Simulation summary

| Crystal | Symmetry | System | Method | Formation energy [eV] |
|---|---|---|---|---|
| hexagonal W₄AlC₃ | P6₃/mmc, no. 194 | neutral vacant Al site, Al-rich limit | r²SCAN | 1.37 |
| PrEu2O3 | P-3m1 | neutral O vacancy, O-rich | r²SCAN | 6.55 |
| Ba2PdGeO6 | Fm-3m | neutral O vacancy, O-rich | r2SCAN+rVV10 | 0.91 |
| trigonal Ca₉Sb₂Te₆ | P3̄1m, no. 162 | neutral vacant Te site, Te-rich limit | r2SCAN+rVV10 | 4.27 |
| orthorhombic Lu₂ZnSe₄ | Pnma, no. 62 | neutral vacant Se site, Se-rich limit | r²SCAN | 3.91 |
| triclinic CuZn₁₉SnGe₁₉N₄₀ | P1, no. 1 | neutral vacant N site, N-rich limit | r²SCAN | 0.82 |
| tetragonal Er₂NiRhSb₂ | P4̄m2, no. 115 | neutral vacant Rh site, Rh-rich limit | r2SCAN+rVV10 | 0.60 |
| pyrochlore Y₂Hf₂O₇ | Fd3̄m, no. 227 | neutral vacant O site, O-rich limit | r²SCAN | 4.84 |
| trigonal Li₃₂Hf₁₆AsN₃₁ | P3m1, no. 156 | neutral vacant N site, N-rich limit | r²SCAN | 4.30 |
| orthorhombic BaIrGa₃ | Imma, no. 74 | neutral vacant Ir site, Ir-rich limit | r²SCAN | 2.20 |
| rhombohedral Ba₂TeS | R3̄m, no. 166 | neutral vacant S site, S-rich limit | r2SCAN+rVV10 | 5.03 |
| rhombohedral Bi₂S₃ | R3̄m, no. 166 | neutral vacant Bi site, Bi-rich limit | r2SCANh | 2.90 |
| monoclinic LiSr₃AlSb₂Se₂ | P2₁/c, no. 14 | neutral vacant Se site, Se-rich limit | r2SCAN+rVV10 | 5.21 |
| orthorhombic Li₃Mg₂NbO₆ | Fddd, no. 70 | neutral vacant Nb site, Nb-rich limit | r²SCAN | 16.58 |
| rhombohedral Zr₁₅Ag₂Hg₂Sb | R3̄c, no. 167 | neutral vacant Hg site, Hg-rich limit | r2SCAN+rVV10 | 3.97 |
| triclinic Y₅TaWO₁₂ | P1̄, no. 2 | neutral vacant W site, W-rich limit | r²SCAN | -0.67 |
| tetragonal KInTe₂ | I4/mcm, no. 140 | neutral vacant Te site, Te-rich limit | r2SCAN+rVV10 | 2.31 |
| monoclinic Al₂Si₂Te₇ | C2, no. 5 | neutral vacant Si site, Si-rich limit | r²SCAN | 1.56 |
| monoclinic Ir₂Al | P2/m, no. 10 | neutral vacant Ir site, Ir-rich limit | r²SCAN | 1.77 |
| cubic PdCuAl₂ | Fm3̄m, no. 225 | neutral vacant Cu site, Cu-rich limit | r²SCAN | 0.21 |
| rhombohedral Na₂ZrTeO₆ | R3, no. 146 | neutral vacant O site, O-rich limit | r²SCAN | 3.17 |
| cubic ZnGa₂₆N₂₇ | F4̄3m, no. 216 | neutral vacant N site, N-rich limit | r²SCAN | 1.02 |
| trigonal Gd₂RuO₆ | P3̄, no. 147 | neutral vacant O site, O-rich limit | r²SCAN | 0.79 |
| IrOsSbTeSeS | Pc | neutral Te vacancy, Te-rich | r²SCAN | 4.24 |
| monoclinic Ta₂TeO₈ | P2₁/c, no. 14 | neutral vacant O site, O-rich limit | r²SCAN | 2.52 |
| triclinic Ta₂Te₂O₁₁ | P1̄, no. 2 | neutral vacant O site, O-rich limit | r²SCAN | 1.69 |
| monoclinic Ti₂W₇N₁₀ | Pm, no. 6 | neutral vacant N site, N-rich limit | r²SCAN | 2.13 |
| tetragonal Ba₄As₂Se | I4̄2d, no. 122 | neutral vacant Se site, Se-rich limit | r2SCANh | 5.09 |
| KBaAgSnTe4 | I222 | neutral Ag vacancy, Ag-rich | r²SCAN | 0.80 |
| trigonal Rh₃CuGa₂ | P3̄m1, no. 164 | neutral vacant Ga site, Ga-rich limit | r²SCAN | 3.59 |
| rhombohedral Ca₃PtO₆ | R3̄, no. 148 | neutral vacant O site, O-rich limit | r²SCAN | 1.56 |
| monoclinic Pb₆S₅ | C2/m, no. 12 | neutral vacant S site, S-rich limit | r2SCAN+rVV10 | 2.13 |